First-principles data

| Crystal | Symmetry | Case | Method | Remark | Result |
|---|---|---|---|---|---|
| B2 WMo | Pm-3m | +1% biaxial strain in the (001) plane | TPSS | - | average volume per atom 16 Å^3/atom |
| rhombohedral cesium copper fluoride CsCuF₆ | R3̄ | - | DFT-PBEsol | doubtful: two programs disagree under PBEsol | average volume per atom 17 Å^3/atom |
| trigonal ordered In₀.₆₂₅Ga₀.₃₇₅Se | P3m1 | - | PBEsol+D3(BJ) | - | electron effective mass 0.09 m_0 |
| trigonal sodium platinum fluoride Na₂PtF₆ | P3̄m1 | - | SCAN | doubtful | electron effective mass 1.76 m_0 |
| ordered GeS₁.₅Se₀.₅ | - | two-dimensional (2D) nanosheet, in the Sn₂S₃Se lattice | r2SCAN-L | - | ionization potential 6.7 eV |
| tetragonal Gd₃S₂F₄ | I4/mmm | - | DFT-r2SCAN | doubtful: the run may have ended in a false, metastable or unconverged electronic or spin state | density of states within about 0.2 eV of the Fermi energy 1.243 states/eV per atom; spin polarization P close to the Fermi level -94.04 %; highest spin moment of any atom 6.923 Bohr magnetons |
| rhombohedral ordered Cd₀.₅Mg₀.₅Se₀.₅Te₀.₅ | R3m | - | DFT (LDA) | - | average volume per atom 29 Å^3/atom |
| Be3CdHg3S7 | R3m | +1% uniaxial strain along [0001] | DFT-r2SCAN | - | ⟨ε_⊥⟩ -0.374 % |
| triclinic C₁₆H₁₆N₂S₄ | P1̄ | at 4 GPa | HSE06+D3 | - | average volume per atom 9 Å^3/atom |
| monoclinic Sr₄SbNBr₂ | P2₁/m | - | DFT-r2SCAN | - | E_form -1.6 eV atom⁻¹ |
| tetragonal vanadium iridium germanide VIr₄Ge₃ | I4/mmm | - | DFT-PBEsol | - | density of states within about 0.2 eV of the Fermi energy 0.534 states/eV per atom; spin polarization P close to the Fermi level 30.64 %; highest spin moment of any atom 1.270 Bohr magnetons; MAE (positive for easy axis) 0.063 meV atom⁻¹; uniaxial magnetocrystalline anisotropy constant K_u (positive for easy axis) 0.719 MJ/m³; orbital contribution to the magnetic moment of the most magnetic element 0.028 Bohr magnetons |
| tetragonal intermetallic CaLaLiIn | P4/nmm | - | PET-MAD-S 1.6 (machine-learned potential) | - | ΔE relative to the F4̄3m configuration 12.83 meV atom⁻¹ |
| 1T-TiS₂ | P3̄m1 | under +3% shear between [11̄00] and [112̄0] | r2SCAN+D3(BJ) | - | average nearest-neighbor distance ⟨d_NN⟩ 2.402 Å; distance from sulfur to the closest atom in its first coordination shell 2.402 Å; maximum distance from S to its first-shell neighbors 2.430 Å |
| tetragonal titanium niobium tin arsenide TiNbSn₂As₂ | P4mm | +1.5% (001) biaxial strain | PET-MAD-S 1.6 (machine-learned potential) | - | average volume per atom 20 Å^3/atom |
| rhombohedral BaSrScSbO₆ | R3 | - | LAK | - | electron effective mass 0.59 m_0 |
| K2NbCl2Br4 | C2/m | - | DFT (LDA) | - | density of states within about 0.2 eV of the Fermi energy 1.052 states/eV per atom |
| CsCl-type CoSi | Pm3̄m | - | DFT-r2SCAN | - | density of states within about 0.2 eV of the Fermi energy 0.455 states/eV per atom; average Fermi velocity 2.767 10⁵ m/s; spin polarization P close to the Fermi level -61.29 %; highest spin moment of any atom 0.975 Bohr magnetons |
| monoclinic intermetallic CuTa₂W₅ | Pm | in the TiTa₂W₅ lattice | DFT-r2SCAN | - | density of states within about 0.2 eV of the Fermi energy 0.534 states/eV per atom |
| tetragonal intermetallic Fe₇Sn | I4/mmm | -3% [001] uniaxial strain | DFT-PBEsol | - | E_strained − E_unstrained 3.520 meV atom⁻¹; applied uniaxial stress (σ > 0 for tension) -2.592 GPa |
| orthorhombic scandium oxide Sc₂O₃ | Pbca | +3.6% (100) biaxial strain, out-of-plane dimension fixed | DFT-HSE06 | - | average nearest-neighbor distance ⟨d_NN⟩ 2.081 Å; distance from oxygen to the closest atom in its first coordination shell 2.075 Å; maximum distance from O to its first-shell neighbors 2.336 Å |
| AsSb2Te4 | R-3m | - | r2SCAN+rVV10 | - | E_form 0.0 eV atom⁻¹ |
| MnFeCo3Ni3 | C2/m | - | PBEsol+DMFT | - | max. long-lived d moment (PM state) 2.914 Bohr magnetons; largest instantaneous d-shell moment m_inst 3.238 Bohr magnetons |
| InTiTe2 | P4/mmm | - | SCAN | - | net spin moment 0.5 Bohr magnetons per atom |
| trigonal strontium magnesium copper arsenide Sr₃Mg₂Cu₂As₄ | P3̄m1 | - | DFT-r2SCAN | - | calculated bandgap energy 0.6 eV |
| cubic intermetallic RuNiCoGa | F4̄3m | - | HISS | - | calculated bandgap energy 0.0 eV |
| orthorhombic lanthanum yttrium bismuth telluride La₂YBiTe₂ | Imm2 | - | DFT (LDA) | - | calculated bandgap energy 0.0 eV |
| Mn2C | P63/mmc | - | vdW-DF-C09 | - | calculated bandgap energy 0.0 eV |
| Y8Au | P-62m | - | DFT-PBEsol | - | density of states within about 0.2 eV of the Fermi energy 1.174 states/eV per atom |
| monoclinic ordered Hf₀.₅Zr₀.₅Mo₂O₈ | C2 | at 10 GPa | B3PW91 | - | calculated bandgap energy 4.6 eV |
| MnSnS4 | P2/m | no spin | rev-vdW-DF2 | - | density of states within about 0.4 eV of the Fermi energy 0.960 states/eV per atom; E − E_FM (FM-initialized reference) 766.5 meV per Mn atom |
| monoclinic K₂GeBr₃Cl₂I | Cm | - | MVS | - | calculated lowest direct bandgap 1.683 eV |
| orthorhombic vanadium aluminum boride V₄AlB₅ | Amm2 | at 3 GPa | DFT-r2SCAN | - | lattice parameter a 2.945 Å; unit-cell parameter b 3.005 Å; lattice constant c 21.18 Å; ρ 5.046 g/cc; average nearest-neighbor distance ⟨d_NN⟩ 2.023 Å; distance from vanadium to the closest atom in its first coordination shell 2.157 Å |